First-principles data

m-HfO₂, Si_{Hf}–C_{O} center, charge +3, spin 1/2, on the O site with 3 Hf at a mean 2.08 Å, about C1 symmetry, nucleus: Hf with 7 O at 2.02 to 2.32 Å, 3.35 Å from the atom with the most spin
functional: r2SCAN on HSE06 geometries
net spin on the atom (in its Voronoi cell): 0.009 electrons

Si, Zn_{Si}–C_{Si} center, charge -1, spin 1/2, about Cs symmetry, nucleus: Si with 3 Si at 2.34 to 2.36 Å and 1 Zn at 2.42 Å, 3.78 Å from the atom with the most spin
functional: r2SCAN on HSE06 geometries
net spin on the atom (in its Voronoi cell): 0.006 electrons

4H-SiC, V_{C}–O_{C} center, 4H polytype, charge +1, spin 1/2, on the hexagonal site of C and the quasi-cubic site of C, about Cs symmetry, nucleus: Si with 4 C at 1.88 to 1.90 Å, 3.06 Å from the atom with the most spin, mean of 2 alike
functional: HSE06 hybrid DFT
net spin on the atom (in its Voronoi cell): 0.015 electrons
net s spin on the atom (in its PAW sphere): 0.003 electrons
net p spin on the atom (in its PAW sphere): 0.006 electrons
net d spin on the atom (in its PAW sphere): 0.003 electrons

β-Si3N4 in P63/m, C on Si's site next to O on N's site, charge -2, spin 1/2, on the N site with 3 Si at a mean 1.74 Å, about C1 symmetry, nucleus: C with 2 N at 1.45 to 1.46 Å and 1 Si at 1.95 Å, part of the defect and with the most spin
functional: r2SCAN on HSE06 geometries
net spin on the atom (in its Voronoi cell): 0.703 electrons

alpha-quartz SiO2 in P3221, B on Si's site next to Ge on Si's site, charge +1, spin 1, about C1 symmetry, nucleus: Si with 4 O at 1.59 to 1.69 Å, 1.69 Å from the atom with the most spin
functional: HSE06 hybrid DFT
remark: HSE06, which gave the structure, may spread the hole too far
net spin on the atom (in its Voronoi cell): -0.008 electrons
net s spin on the atom (in its PAW sphere): -0.003 electrons
net p spin on the atom (in its PAW sphere): -0.007 electrons
net d spin on the atom (in its PAW sphere): -0.002 electrons